Within r2SCAN molecular dynamics, one impact of a neutral 5 eV Cl atom on adsorbate-free buckled-dimer Si(100)-p(2×2) surface (incident along the normal, on a line that passes 1.79 Å from Si at the top and 0.84 Å from Si 1.4 Å below the top, slab at 0 K) (remark: one trajectory, not a mean) is found to have a greatest depth of the Cl (below the host's highest atom, negative above it) of 0.56 Å, a closest approach of the projectile to any Si atom of 1.76 Å and a greatest recoil energy of any of the slab's Si atoms of 2.95 eV.
Within r2SCAN molecular dynamics, one impact of a neutral 25 eV Cl atom on rearranged form of amorphous SiO2 with F (incident along the normal, on a line that passes 0.56 Å from F 1.4 Å below the top and 0.92 Å from Si 2.3 Å below the top, slab at 0 K) (remark: the slab is thin for this impact; one trajectory, not a mean; a learned potential made the glass) is found to have a greatest depth of the Cl (below the host's highest atom, negative above it) of 1.89 Å.
Within r2SCAN molecular dynamics, one impact of a neutral 5 eV Cl atom on single layer of MoS2 (incident along the normal, aimed at a point 0.1 Å from the highest Mo atom, on a line that passes 1.77 Å from S at the top and 1.80 Å from S at the top, slab at 0 K) (remark: one trajectory, not a mean) is found to have a greatest depth of the Cl (below the host's highest atom, negative above it) of -1.10 Å, a closest approach of the projectile to any Mo atom of 2.73 Å, a closest approach of the projectile to any S atom of 2.05 Å, a greatest recoil energy of any of the slab's S atoms of 0.75 eV and a greatest recoil energy of any of the slab's Mo atoms of 0.26 eV.